Computed values

According to PBEsol, high cristobalite (SiO2) (uniaxially strained by +1.2% along [001]) has a strain energy of 0.575 meV/atom and a uniaxial stress (tension positive) of 0.997 GPa. According to PBE, a two-dimensional crystal of ordered SiAs0.5P0.5 (+1% equibiaxial in-plane strain) has a strain energy of 1.786 meV/atom and a mean in-plane stress (σxx + σyy)/2 (negative in compression) of 0.942 N/m. At the SevenNet-l3i5 (machine-learned potential) level, W2MoTaN4 (space group P3m1) (-3.6% uniaxial strain along [1-100], other dimensions held) shows a strain energy of 18.60 meV/atom and a uniaxial stress (tension positive) of -16.99 GPa. At the MACE-MPA-0 (machine-learned potential) level, AuCu5I6 (space group P3m1) (+1% biaxial strain in the (11-20) plane) shows a strain energy of 0.995 meV/atom and a mean in-plane stress (negative in compression) of 0.550 GPa. At the SevenNet-l3i5 (machine-learned potential) level, cubic RbCl (space group Pm-3m) (uniaxially strained by +1.2% along [110]) shows a strain energy of 0.237 meV/atom and a uniaxial stress (tension positive) of 0.195 GPa. According to PBE, orthorhombic ordered W0.5Mo0.5 (space group Cmmm) (+0.75% (010) biaxial strain) (remark: doubtful) has a strain energy of 2.085 meV/atom. At the PBE+D3(BJ) level, monoclinic Hf2ZrSnS8 (space group P2/m) (+2.4% (001) biaxial strain) shows a strain energy of 10.91 meV/atom and a mean in-plane stress (negative in compression) of 3.361 GPa. At the PBEsol level, orthorhombic CuCoPtNi (space group Pmmm) (-1.5% (100) biaxial strain) (remark: doubtful: it includes the strain energy of another functional's geometry) shows a strain energy of 12.07 meV/atom. At the PBE+D3 level, hexagonal RbC8 (space group P6/mmm) (+2% (0001) biaxial strain) (remark: doubtful) shows a strain energy of 20.45 meV/atom. At the MEAM (force field) level, orthorhombic MnFeCo2Ni4 (space group Pmm2) (uniaxially strained by -0.5% along [001]) shows a strain energy of 0.144 meV/atom and a uniaxial stress (tension positive) of -0.814 GPa. According to PET-OMat-S (machine-learned potential), B27 TiSi (+2% (001) biaxial strain) has a strain energy of 11.01 meV/atom and a mean in-plane stress (negative in compression) of 5.700 GPa. According to LDA, rhombohedral ordered Sn0.5Ge0.5Se (space group R-3m) (+1.2% (0001) biaxial strain) has a strain energy of 2.116 meV/atom and a mean in-plane stress (negative in compression) of 1.195 GPa. According to EAM (force field), B11 TiAg (+0.8% (110) biaxial strain) has a strain energy of 0.530 meV/atom and a mean in-plane stress (negative in compression) of 0.489 GPa. According to SevenNet-0 (machine-learned potential), tetragonal MnCoNi6 (space group P4/mmm) (+0.8% (001) biaxial strain) has a strain energy of 0.805 meV/atom and a mean in-plane stress (negative in compression) of 1.454 GPa. According to PBE, trigonal ordered CdS0.5Se0.5 (space group P3m1) (uniaxially strained by -1.5% along [0001]) has a strain energy of 1.276 meV/atom and a uniaxial stress (tension positive) of -0.862 GPa. According to MACE-MPA-0 (machine-learned potential), Zn2SSe (space group Cm) (-1% biaxial strain in the (100) plane) has a strain energy of 1.851 meV/atom and a mean in-plane stress (negative in compression) of -1.375 GPa. According to CHGNet 0.3.0 (machine-learned potential), monoclinic V6O13 (space group C2/m) (-1.5% (001) biaxial strain) has a strain energy of 4.537 meV/atom and a mean in-plane stress (negative in compression) of -4.025 GPa. According to PET-OMat-S (machine-learned potential), B20 NiSi (space group P2_13) (uniaxially strained by +1.5% along [110]) has a strain energy of 0.864 meV/atom and a uniaxial stress (tension positive) of 1.575 GPa. At the r²SCAN+SOC level, a two-dimensional crystal of WSSe (+2% equibiaxial in-plane strain) shows a strain energy of 12.36 meV/atom and a mean in-plane stress (σxx + σyy)/2 (negative in compression) of 3.194 N/m. According to PET-OMat-S (machine-learned potential), NbSiC2 (space group P3m1) (-1.6% biaxial strain in the (0001) plane) has a strain energy of 7.112 meV/atom and a mean in-plane stress (negative in compression) of -5.657 GPa. At the rigid-ion Morse (force field) level, monoclinic TiGe2O6 (space group C2) (-3% biaxial strain in (010), no Poisson relaxation) shows a strain energy of 3.463 meV/atom and a mean in-plane stress (negative in compression) of -1.078 GPa. According to SevenNet-0 (machine-learned potential), Pt3PdGeSi3 (space group Pm) (+3% biaxial strain in the (100) plane, other dimensions held) has a strain energy of 24.82 meV/atom and a mean in-plane stress (negative in compression) of 7.738 GPa. According to PBEsol0, hexagonal ordered W0.5Mo0.5SeTe (space group P-6m2) (+1.2% (0001) biaxial strain) (remark: doubtful: it includes the strain energy of another functional's geometry) has a strain energy of 8.631 meV/atom. At the PET-OMat-S (machine-learned potential) level, GeSiO4 (space group I-4) (+1.5% biaxial strain in the (110) plane, other dimensions held) shows a strain energy of 1.978 meV/atom and a mean in-plane stress (negative in compression) of 1.244 GPa.